Simulation summary

compound  symmetry  case  method  result
HfInS  P4/nmm  -  hybrid DFT (HSE06)  computed band gap 0.00 eV
VMnAl2  F-43m  uniaxial [110] strain of -3%  HISS  computed smallest direct gap 0.556 eV; strain energy E_s -8.669 meV per atom; uniaxial tensile stress (negative in compression) 1.692 GPa